Calculated properties

[DFT (PBEsol)] BaHfAs2 (space group R-3m, No. 166), (11-20) facet, film 6.0 angstroms in thickness: work function φ = 3.4 eV
[r²SCAN+D3(BJ)] CaC6 (space group R-3m), (10-10) surface, 3.7 Å film: work function φ = 4.6 eV
[hybrid DFT (HSE06)] MoCr8 (space group I4/mmm, No. 139), (101) facet, film 8.1 angstroms in thickness: work function φ = 4.1 eV
[DFT (PBEsol)] Ca2LaIr (space group Pnma, No. 62), (110) facet, film 8.9 angstroms in thickness: work function φ = 2.8 eV
[DFT (PBEsol)] VW3Cr4 (space group P4/mmm, No. 123), (110) facet, film 10.5 angstroms in thickness: work function φ = 4.8 eV
[DFT (r2SCAN)] AgCu2 (space group P-3m1, No. 164), (11-20) facet, film 4.0 angstroms in thickness: work function φ = 4.3 eV
[DFT (r2SCAN)] Ca2HgSn (space group Fm-3m, No. 225), (110) facet, film 13.3 angstroms in thickness: work function φ = 3.3 eV
[DFT (r2SCAN)] VTaCSe2, Br substitutional on Se (Br_Se) (next to 3 Ta) in a sheet, 25% Br substitution (remark: doubtful): work function φ = 4.2 eV
[DFT (PBEsol)] Ba3Ag2Zn4 (space group C2/m, No. 12), (001) facet, film 8.9 angstroms in thickness: work function φ = 2.8 eV
[DFT (r2SCAN)] Mg4AgIn5, (110)-cut slab, thickness ~9 Å, Sn replacing the outermost In atoms: work function φ = 4.0 eV
[r²SCAN+rVV10] MgPtPdGe (space group F-43m, No. 216), (110) facet, film 8.8 angstroms in thickness: work function φ = 4.3 eV
[rVV10] WMoVSe6 (space group Cm, No. 8), atomically thin sheet, 2 monolayers: work function φ = 5.3 eV
[DFT (PBEsol)] TaMn2B4 (space group Immm, No. 71), (010) facet, film 4.7 angstroms in thickness: work function φ = 5.0 eV
[v2-sregTM] PdNiCu2 (space group R-3m, No. 166), (11-20) facet, film 3.9 angstroms in thickness: work function φ = 4.7 eV
[DFT (PBEsol)] ScAu5 (space group C2/m), (010) surface, 8.1 Å film: work function φ = 4.6 eV
[hybrid DFT (HSE06)] SrHfPt (space group P4/nmm, No. 129), (100) facet, film 7.0 angstroms in thickness: work function φ = 3.0 eV
[hybrid DFT (HSE06)] Hf3Cr2N5 (space group I4/mmm, No. 139), (110) facet, film 8.8 angstroms in thickness (remark: doubtful: this k-mesh is coarse for a metal): work function φ = 2.4 eV
[DFT (r2SCAN)] HfAg (space group P4/nmm, No. 129), (001) facet, film 13.1 angstroms in thickness: work function φ = 4.3 eV
[HSEsol] Pd13Sn2 (space group P-1), (100) surface, 9.0 Å film: work function φ = 4.9 eV
[DFT (PBEsol)] YNiIn2 (space group Cmcm, No. 63), (001) facet, film 3.6 angstroms in thickness: work function φ = 4.0 eV
[optB88-vdW] HfRuPdGa (space group I-4m2, No. 119), (100) facet, film 10.5 angstroms in thickness: work function φ = 4.4 eV
[r²SCAN+D3(BJ)-ATM] Ga6Te5Se, Sn substituting for Ga (site 2 of 6) in a sheet, 1 in 18 (remark: doubtful): work function φ = 4.2 eV
[hybrid DFT (HSE06)] TaPt2 (space group Cmcm, No. 63), (001) facet, film 7.1 angstroms in thickness: work function φ = 4.9 eV
[AM05] SrCa4Mg, (110)-cut slab, slab thickness of about 8 Å, surface indexed in the ordered cell: work function φ = 1.5 eV